At the r²SCAN+rVV10 level, rhombohedral Al7Se10 in R32 shows a heat of formation of -0.97 eV/atom.

According to r²SCAN, monoclinic Np3MgK2O12 in C2/m has a heat of formation of -2.71 eV/atom.

At the r²SCAN level, orthorhombic In9Ni4Sc11 in Cmmm shows a heat of formation of -0.59 eV/atom.

At the r²SCAN+rVV10 level, CsRb2OCl in Amm2 shows a heat of formation of -1.57 eV/atom.

At the r²SCAN level, monoclinic Ga3Fe14Y2C2 in C2/m shows a heat of formation of -0.11 eV/atom.

At the r²SCAN level, VCo6Ga5 in Cmmm shows a heat of formation of -0.22 eV/atom.

According to r²SCAN, Cu3Co3Se8 in R-3m has a heat of formation of -0.29 eV/atom.

At the r²SCAN level, monoclinic Bi4O5I2 in P2_1 shows a heat of formation of -1.20 eV/atom.

According to r²SCAN, orthorhombic InMn2Hf2 in Cmmm has a heat of formation of -0.09 eV/atom.

According to r²SCAN+rVV10, Li2Hf(OH)6 in R-3 has a heat of formation of -1.84 eV/atom.

According to r²SCAN+rVV10, rhombohedral AgTl4Na3I8 in R-3m has a heat of formation of -0.92 eV/atom.

At the r²SCAN+rVV10 level, monoclinic HgCu2I3Br in Cm shows a heat of formation of -0.28 eV/atom.

At the r²SCAN level, tetragonal CuCoCaGe2 in I-4m2 shows a heat of formation of -0.38 eV/atom.

At the r²SCAN level, cubic Zn3CoSr in Pm-3m shows a heat of formation of -0.08 eV/atom.

At the r²SCAN level, tetragonal GaNi4Ca2P3 in P-4m2 shows a heat of formation of -0.81 eV/atom.

At the r²SCAN level, orthorhombic Zr3GeN in Cmcm shows a heat of formation of -1.30 eV/atom.

According to r²SCAN, monoclinic IrMgP in P2_1/c has a heat of formation of -0.69 eV/atom.

At the r²SCAN+rVV10 level, trigonal Ga2AgCsI8 in P-3 shows a heat of formation of -0.76 eV/atom.

At the r²SCAN+U level, Li2AgNiF6 in P1 shows a heat of formation of -2.33 eV/atom.

According to r²SCAN, cubic ZrHf3N in Pm-3m has a heat of formation of -0.76 eV/atom.

According to r²SCAN, tetragonal ZnNi6V in P4/mmm has a heat of formation of -0.20 eV/atom.

According to r²SCAN, orthorhombic In3Au6Ca2 in Cmmm has a heat of formation of -0.47 eV/atom.

At the r²SCAN+rVV10 level, triclinic Cu3Y7Te12 in P1 shows a heat of formation of -1.34 eV/atom.

According to r²SCAN+rVV10, triclinic CaS2O3·6H2O in P-1 has a heat of formation of -1.30 eV/atom.

According to r²SCAN+U, monoclinic Cu2Tl3O4 in C2/c has a heat of formation of -0.71 eV/atom.

According to r²SCAN+rVV10, orthorhombic RuI2Cl in Amm2 has a heat of formation of -0.35 eV/atom.

According to r²SCAN+rVV10, rhombohedral Ca3BaBr8 in R-3m has a heat of formation of -2.31 eV/atom.

At the r²SCAN+rVV10 level, rhombohedral Tl2NaAsCl6 in R-3 shows a heat of formation of -1.25 eV/atom.

According to r²SCAN, KGa in Pnma has a heat of formation of -0.12 eV/atom.

At the r²SCAN level, tetragonal AlPd9Ti2 in P4/mmm shows a heat of formation of -0.66 eV/atom.

According to r²SCAN, orthorhombic GaPd2Y6 in Immm has a heat of formation of -0.58 eV/atom.

At the r²SCAN+U level, Ba4LaCrTi4O15 in Cmmm shows a heat of formation of -3.36 eV/atom.